DFT results

diffusion of Si along the (10-13)[1-210] symmetric tilt GB in hcp Ru by PBEsol (remark: the same calculation in r2SCAN missed its lab check) -> segregation energy from its most stable site in bulk Ru (negative if bound) -0.72 eV
Ta diffusion along the coincidence interface of Ru(0001) with Ta-terminated WC-type TaN(0001), matched at 16:13 surface cells, rotated by 13.9°, TaN strained by 2.2% and 2.2% by PBEsol (remark: the same calculation in r2SCAN missed its lab check; an idealized interface; metastable, as the host can rebuild around the defect) -> segregation energy from its most stable site in bulk Ru (negative if bound) -0.21 eV
P diffusion along the coincidence-site-lattice interface between Ru(0001) and Ti-terminated TiN(111), 16:13 lattice match, 13.9° rotation, strains of 0.3% and 0.3% in TiN by PBEsol (remark: the same calculation in r2SCAN missed its lab check; an idealized interface) -> segregation energy from its most stable site in bulk Ru (negative if bound) -1.34 eV
S diffusion along the coincidence interface of Ru(0001) with Si-terminated 3C-SiC(111), 4:3 lattice match, 30° rotation, strains of 1.4% and 1.4% in SiC by r²SCAN (remark: this method missed its lab check; an idealized interface) -> segregation energy from its most stable site in bulk Ru (negative if bound) -1.42 eV